Simulation summary

formula & space group & system & functional & remark & result \\
\hline
α-cristobalite SiO$_2$(101) with a single-silanol density of 4.9 nm⁻² & - & band of the Si-O stretch of O bonded to Ru and Si (mixed with the Si-O stretch of OH bonded to Si; one mode per cell) at the reacting site after the step O-Ru(C5H5)* + HCOOH → O-Ru(O2CH)* + CpH (earlier: RuCp2 binds at O-H and loses Cp as CpH), supercell cross-section 1.6 nm² & rev-vdW-DF2 & not checked against measurements; the product may have lower forms & IR intensity per cell from the dynamic dipole normal to the surface 400 km/mol \\
4H-silicon carbide & P6$_3$mc & As$_{\mathrm{Si}}$-Al$_{\mathrm{Si}}$ complex, 4H, Q = 0, Si–C bonds of 1.89–1.90 Å (4 bonds) at one Si site and 1.88–1.89 Å (4 bonds) at the other & r²SCAN & - & Q_C (Bader, single atom at r = 1.2 Å from the defect centre) -2.27 e; mean net Bader charge of 2 carbon atoms located 2.5 Å from the center of the defect (algebraically lower of 2 site types there) -2.79 e; q$_{Bader}$(C) at 2.5 Å from the defect centre (mean of 2 atoms, higher-valued of 2 distinct sets there) -2.25 e; net Bader charge of one carbon atom located 3.3 Å from the center of the defect, for the lower-valued of 2 kinds of site there -2.79 e; Bader charge of one C atom 3.3 Å from the defect center (higher value of the 2 types at that distance) -2.27 e; average Bader charge of 2 Si atoms 3.4 Å from the defect center 2.74 e \\
In-Ga-Zn oxide (amorphous, 5:1:6 metal atomic ratio) & - & O atom (bonded to 4 Zn; 3.66 Å from the defect) at interstitial H (charge -1; as a hydroxyl; nearest metals Zn at 2.5 Å, Zn at 2.6 Å, Ga at 2.7 Å, In at 2.7 Å and In at 2.8 Å) & HSE06 on r2SCAN geometries & such values missed their lab check; a learned potential made the glass; it may ionize in a larger cell; metals trap two of the electrons, and in HSE06 such forms are almost never as stable as charge +1; includes a lasting rearrangement of the glass & NQCC C_Q for ¹⁷O 1.58 MHz \\
amorphous Ga-Zn oxide (Ga:Zn = 5:1) & - & Ga atom (bonded to 4 O at 1.81 to 1.88 Å) (the highest in coupling of 3 such), defect-free, quenched sample 5 & r²SCAN & such values missed their lab check; a learned potential made the glass & quadrupole interaction constant C_Q of the ⁷¹Ga nucleus 22.7 MHz; asymmetry parameter η of the electric field gradient tensor 0.74 \\
reaction [Zr(C$_5$H$_7$O$_2$)(OH)(H$_2$O)$_4$]²⁺ + C$_5$H$_8$O$_2$ ⇌ [Zr(C$_5$H$_7$O$_2$)$_2$(H$_2$O)$_4$]²⁺ + H$_2$O in aqueous solution & - & ligand, in any protonation state: acetylacetonate & ωB97M-V/C-PCM//B3LYP-D4 with no outer waters & not checked against measurements, and ωB97M-V/SMD's mean absolute error on binding constants is 9.3 log units & logarithm of the equilibrium constant (log_10 K) at 25 °C 7.0 \\
dinickel silicide & Pnma & solute Sn atoms, chemical potentials bounded by the elemental phases or spontaneous vacancy formation, competing compounds not considered & optB86b-vdW on r2SCAN geometries & the same calculation in r2SCAN missed its lab check; this route is in doubt & Q (V_Ni mechanism, equilibrium, Ni-rich, from the most stable site) 5.40 eV; equilibrium activation energy for diffusion by the Ni vacancy mechanism, relative to its most stable site (Si-rich limit) 2.18 eV \\
wurtzite AlN & P63mc & Zr on Al's site next to a vacancy of Al, charge +1, spin 3/2, about Cs symmetry, nucleus: Zr with 5 N at 1.96 to 2.93 Å, part of the defect, 4.45 Å from the atom with the most spin & DD-PBE0 on HSE06 geometries & the ground state is unsure; the isotropic part is numerically unsure by about 3 MHz; the isotropic part lacks core polarization & a$_{iso}$(⁹¹Zr) 1.47 MHz \\
second transition state in the aqueous cleavage of the Si-O bond of Si(OH)2-O in the ring Si(OH)2O(SiH2O) (a cluster model of strained SiO2) by two HF & - & 3 further explicit waters, etchant at 1 mol/L, its parts already together, associative path; at this point: Si-O breaks and 3 H transfers & ωB97M-V/SMD//B3LYP-D4 & - & Wiberg index of the scissile Si–O bond to the leaving group 0.37; intrinsic atomic orbital (IAO) charge on the Si center 1.93 e; IAO partial charge of the leaving oxygen atom -0.95 e \\
atomic Si adsorbed on Si-terminated tetragonal WSi2(112) precovered with 14.5 O per nm² & - & cell cross-section 1.24 nm^2 & RPBE//rev-vdW-DF2 & the same calculation in rev-vdW-DF2 missed its lab check on clean surfaces; the surface itself rearranges; the layer rearranges into a lower form than its reference; may include a further rebuilding of the surface & formation energy w.r.t. SiH$_4$(g) + H$_2$(g) -0.35 eV; ΔE$_{ads}$ relative to the clean surface (positive = weaker adsorption) -0.40 eV \\
amorphous-state AlF$_3$ & - & top Al atom (originally bonded to 5 F) carrying 1 TMEDA (TMEDA = tetramethylethylenediamine), 1.39 nm^2 surface supercell & r2SCAN+rVV10 & a state may be metastable; one site of one small amorphous model & Bader partial charge on the aluminum atom 2.61 e; combined Bader charge of the ligands 0.13 e; outward atomic displacement of Al 0.37 Å; shortest surface bond of the Al atom 1.83 Å; number of unbroken bonds between the Al atom and the surface 3 \\
bare β-Ga2O3(010) & - & O atom (in ClMoO2; bonded to Mo) of reacted MoO2Cl2 (split into ClMoO2 (on Ga and O) and Cl (on Ga)), coverage 0.73 per nm² & r2SCAN ΔSCF on r2SCAN+rVV10 geometries & not checked against measurements; the surface is metastable, as it has a lower form; other products may be lower; less sure, as electrons probably drifted into a level that the hole pulls down & O 1s binding energy shift relative to O bonded to Mo in gas-phase MoO$_2$Cl$_2$ -1.55 eV; electronic relaxation part of the oxygen 1s XPS shift, referenced to O attached to Mo in MoO$_2$Cl$_2$ vapour -1.42 eV \\
periclase (magnesium oxide) & - & Ti$_{\mathrm{Mg}}$-N$_{\mathrm{O}}$ complex, charge +2, spin 1/2, about C2v symmetry, nucleus: Mg with 5 O at 2.06 to 2.10 Å and 1 N at 2.25 Å, 2.25 Å from the atom with the most spin & HSE06 & the isotropic part lacks core polarization & A$_{iso}$(²⁵Mg) 1.82 MHz; axial component b of the ²⁵Mg hyperfine tensor (A$_∥$ = A$_{iso}$ + 2b) -0.18 MHz \\
Ce-doped m-HfO$_2$ (P21/c), 12.5 cat% Ce & - & epitaxially strained to the (111) plane of the polar phase at 0% biaxial strain, in its own lowest-energy orientation, single Hf$_{28}$Ce$_4$O$_{64}$ SQS & HSE06 on r2SCAN+rVV10 geometries & not checked against measurements; the monoclinic phase is strongly distorted & highest occupied state relative to that of the polar Pca2_1 film (anion alignment) -0.17 eV; ΔE$_{CBM}$ vs polar Pca21 film (anion alignment) -0.07 eV \\
magnesium at the symmetric [1$\bar{1}$0] tilt boundary Σ3 (112) of fcc iridium & - & 1.38 solute atoms/nm² & r²SCAN & this method missed its lab check & minimum segregation energy over all sites, relative to the most stable bulk Ir site (negative if bound) -0.09 eV \\
polar orthorhombic (Pca21) Hf0.5Zr0.5O2 with Gd on 12.5% of the cation sites, Si on 6.25% of the cation sites and compensating vacancies on 3.12% of the O sites & - & stress-free, one quasi-random Hf13Zr13Gd4Si2O62 cell, single domain, axis 1 the long one and 3 along the polarization as counted from fluorite & LDA & not checked against measurements; a more distorted form of the stress-free polar phase is lower & piezoelectric coefficient d$_{33}$ -3.5 pm/V; piezoelectric coefficient d$_{31}$ 3.8 pm/V; piezoelectric coefficient d$_{32}$ -2.3 pm/V; piezoelectric coefficient d$_{15}$ 1.9 pm/V; piezoelectric coefficient d$_{24}$ 13.9 pm/V; film piezoelectric modulus d33,f under substrate clamping, along c -3.10 pm/V \\
In-Ga-Zn oxide (amorphous, 2:1:2 metal atomic ratio) & - & Ga atom (bonded to 5 O; 3.90 Å from the defect) at an O vacancy holding two H (charge +2; as one H on metal and a hydroxyl; the missing O was bonded to 2 In and 1 Zn; nearest metals In at 1.8 Å, Zn at 2.5 Å, Zn at 2.7 Å, In at 2.8 Å and Zn at 3.2 Å) & LAK on r2SCAN geometries & such values missed their lab check; a learned potential made the glass; the structure isn't a minimum in HSE06; includes a lasting rearrangement of the glass & quadrupole interaction constant C_Q of the ⁷¹Ga nucleus -17.5 MHz \\
unfunctionalized ZrN(100) & - & ordered monolayer of the thiol C18H38S (R-SH → RS* + ½ H2, R = octadecyl), coverage 4.77 molecules nm⁻², 1 per surface cell & BEEF-vdW on rev-vdW-DF2 geometries & not checked against measurements & reaction energy per molecule relative to the uncoated surface and gas-phase molecules (negative = favorable) -2.85 eV; substrate workfunction (WF) before SAM deposition 2.72 eV \\
CoAl & Pm-3m & in shear on (001) along [100], other stresses relaxed & r²SCAN & run without spin, though a magnetic state lies lower at the highest stress & energy increase ΔE relative to the unsheared crystal at 21% shear strain 233.4 meV/atom; energy increase ΔE relative to the unsheared crystal at 24.5% shear strain 306.8 meV/atom; energy increase ΔE relative to the unsheared crystal at 28% shear strain 384.5 meV/atom; energy increase ΔE relative to the unsheared crystal at 31.5% shear strain 463.0 meV/atom; energy increase ΔE relative to the unsheared crystal at 35% shear strain 539.7 meV/atom \\
F/NH-terminated β-Si$_3$N$_4$(0001) (6.0 F/nm², 6.0 NH/nm²) & - & etch step (*N)2(*NH)SiF + COF2(g) → (*N)2SiF2 + *NH(COF) (COF2 breaking the Si-N back bond (to *NH)), supercell cross-section 1.50 nm² & r2SCAN+rVV10 & - & outward dipole moment of the cell at the TS relative to the unreacted surface -0.34 e Å; μ$_⊥$(products adsorbed) − μ$_⊥$(initial surface) per cell, positive toward the vacuum -0.34 e Å \\
fluorinated cubic bixbyite Y$_2$O$_3$(111) with F density 9.3 nm⁻² & - & etch step *YF3 + *O + HF(g) + H2O(g) → *YF3-F + *O-H + H2O(g) (HF splitting its H-F bond over YF3 and O, with H2O as the proton's relay), supercell cross-section 1.94 nm² & transition-state theory on HSE06-D3(BJ)//r2SCAN+rVV10 & not checked against measurements; the products lie above the transition state; the surface has many forms, and lower ones may exist & log10 of the rate constant in s⁻¹ for reaction from the adsorbed state at 25 °C -2.3; log10 of the rate constant in s⁻¹ for reaction from the adsorbed state at 250 °C 4.0; log10 of the rate constant in s⁻¹ for reaction from the adsorbed state at 600 °C 7.3 \\
wet-etch scission of the Si-Si bond of the phosphorus-doped silicon model cluster SiF$_3$-SiH$_2$PH$_2$ by OH⁻ & - & 3 added explicit waters, c(etchant) = 1 mol/L, along the associative path & B3LYP-D4/C-PCM & this method missed its lab check & free-energy increase ΔG at 25 °C between the two states identified by ωB97M-V as setting the barrier 82.2 kJ/mol \\
Al2SbAs & P-4m2 & F on Sb's site, an ordered alloy & HSE06 & a charge may not be stable; spin-orbit coupling matters here, and is left out & transition level ε(0/+2) measured from the VBM 0.23 eV; transition level ε(0/+2) measured down from the CBM 1.11 eV \\
unsupported (0001)-oriented slab of 6 cation layers from the P-3m1 hexagonal polymorph of La$_2$O$_3$ & - & hkl in the 3.9 × 3.9 × 6.1 Å setting, 2×2 supercell, unpassivated, 2 Sr-substituted La sites and 1 O vacancy per 53 Å² cell, dopants in the first cation layer from the surface & LDA on r2SCAN+rVV10 geometries & the same calculation in r2SCAN+rVV10 missed its lab check & E$_{seg}$ relative to the middle of the film (negative means favorable) -0.283 eV per Sr \\
hafnium & P6$_3$/mmc & cadmium diffusion by exchange with a vacancy, replacing hafnium, with a hafnium-site vacancy as its partner & RPBE on r2SCAN geometries & the same calculation in r2SCAN missed its lab check on differences between solutes & activation energy for diffusion including vacancy formation, thermal equilibrium vacancies 3.03 eV; activation energy for diffusion with a frozen-in vacancy concentration 0.79 eV \\
Mg_2 cluster supported on bare rutile TiO$_2$(110) & - & putative global minimum, unreacted with the surface & PBEsol & the same calculation in r2SCAN+rVV10 missed its lab check; depends on the slab's thickness & energy gain per atom on clustering of isolated adatoms (positive if clustering is favorable) 0.01 eV; detachment energy of one atom to an isolated adatom 0.03 eV; excess energy per atom relative to the bulk metal -0.63 eV; mean adsorption energy per atom relative to free atoms (positive = exothermic) 2.35 eV \\
amorphous Ga-Zn mixed oxide with a molar Ga-to-Zn ratio of 2:1 & - & Ga atom (neighbours O at 1.84, 1.85 and 1.91 Å; H at 1.57 Å; nearest metal Zn at 2.96 Å; 1.57 Å from the defect) at interstitial H (charge -1; as H on metal; nearest metals Ga at 1.6 Å, Ga at 2.7 Å, Zn at 2.8 Å, Zn at 3.0 Å and Ga at 3.0 Å) & r2SCAN ΔSCF & not checked against measurements; a learned potential made the glass; usually not the lowest form at this charge; includes a lasting rearrangement of the glass; without the cell's charged background, about 0.2 eV higher per unit of positive charge & core-electron binding energy shift ΔCEBE of Ga 2p from the Ga mean in the defect-free film -0.44 eV \\
solid Cr(C5H5)(allyl)(CO)2 & - & molecular crystal, SG P21/c, 8 f.u./primitive cell, disordered structure treated as ordered & rev-vdW-DF2 & - & density 1.601 g/cm^3; length of the unique-axis lattice vector 12.889 Å; lowest non-acoustic phonon frequency at the Gamma point 14 cm-1 \\
molybdenum & Im$\bar{3}$m & random substitution of molybdenum by fluorine, concentration of 3.0 per 100 host sites & r2SCAN on PBEsol geometries & many defects may have changed form on relaxing & DOS at E$_F$ 0.55 states/(eV atom) \\
cobalt monosilicide & P2$_1$3 & free-standing (100) nanofilm (thickness 1.1 nm), film of 20 atomic layers, two mixed Co/Si surfaces cut 0.87 Å above the underlying Co/Si layer, top surface covered with an ordered nitrogen adlayer of 5.2 atoms nm⁻² & PBEsol on rescaled r2SCAN geometries & functionals differ widely on its moments & largest atomic moment, m$_{max}$ 0.34 μ_B; lowest site magnetic moment (largest moment taken as positive) 0.00 μ_B; summed site magnetic moments Σm_i per 21-atom cell 0.95 μ_B \\
short-circuited Ru(0001)/Pca2_1-HfO$_2$(111)/Ru(0001) heterostructure & - & 6 cation planes thick, hcp Ru strained to fit the film, abrupt single-domain model, polarization counted from cubic fluorite, with 1/2 F added for each outermost cation at its top interface, polarized away from the top interface & LDA on r2SCAN+rVV10 geometries & not checked against measurements & top-contact Schottky barrier for electrons minus that of the stoichiometric contact 0.44 eV \\
titanium silicon carbide & P6$_3$/mmc & O$_{\mathrm{i}}$ diffusion, at rest O takes a site of C and pushes that atom out, at the highest saddle for diffusion within the (001) plane, O next to 1 Si and 1 Ti, host Si displaced off the lattice sites & r²SCAN & - & shortest O-Si interatomic distance 1.67 Å; shortest O-Ti interatomic distance 1.89 Å; O offset from the closest perfect-lattice Si position (a vacancy) 0.91 Å; O hop length 2.01 Å \\
diamond cubic Si & Fd-3m & Sn on Si's site next to interstitial Ni, charge +1, spin 1/2, about Cs symmetry, nucleus: Ni with 5 Si at 2.26 to 2.38 Å and 1 Sn at 2.52 Å, part of the defect and with the most spin & r2SCAN on HSE06 geometries & sensitive to the k-mesh & N↑ − N↓ in the atom's Voronoi cell 0.166 electrons \\